Calculated properties

the gas-phase oxidative addition Rh(C2H4)Cp + PH3 → RhH(C2H4)(PH2)Cp was studied in PW6B95-D3(BJ)//ωB97X-D3(BJ) (remark: the same calculation in ωB97M-V missed its lab check on transition metals' reaction enthalpies), where its enthalpy change of the reaction at 298 K equals -120.5 kJ/mol.